{"formula": "Co7Al6 intermetallic", "sg": "I4/mmm, #139", "xc": "PBEsol", "heat of formation [eV/atom]": -0.54}
{"formula": "Zr2AgB3", "sg": "R-3m", "xc": "r2SCAN", "heat of formation [eV/atom]": -0.77}
{"formula": "titanium niobium germanide (Ti3NbGe2)", "sg": "Pmm2, #25", "xc": "r2SCAN", "heat of formation [eV/atom]": -0.66}
{"formula": "strontium copper scandium fluoride (SrCuScF6)", "sg": "P21, #4", "xc": "r2SCAN", "heat of formation [eV/atom]": -3.53}
{"formula": "neodymium zirconium nitride (Nd2Zr3N3)", "sg": "P21/m, #11", "case": "spin-unpolarized", "xc": "r2SCAN", "heat of formation [eV/atom]": -1.41}
{"formula": "tantalum boride (Ta20B13)", "sg": "I4/mcm, #140", "case": "spin-unpolarized", "xc": "r2SCAN", "heat of formation [eV/atom]": -0.70}
{"formula": "copper nickel oxide (Cu2NiO3)", "sg": "C2/m, #12", "xc": "r²SCAN+U", "heat of formation [eV/atom]": -0.91}
{"formula": "HgGe2Bi2", "sg": "Pm, #6", "xc": "r²SCAN+rVV10", "heat of formation [eV/atom]": 0.04}